Simulation summary

With r2SCAN meta-GGA, we obtain for BaB2PbO6 (R-3) a computed direct gap Eg,dir of 3.001 eV.
With HSE06 hybrid DFT, we obtain for Ba2AgCuTe2F2 (P-4m2) (at 3 GPa) a computed direct gap Eg,dir of 2.300 eV.
Calculations on In2GaAl2Sb5 (Imm2) with HSE06 hybrid DFT yield a computed direct gap Eg,dir of 1.024 eV.
With evGW0@r²SCAN, we obtain for Mg2TiO4 (P-3m1) a computed direct gap Eg,dir of 7.404 eV.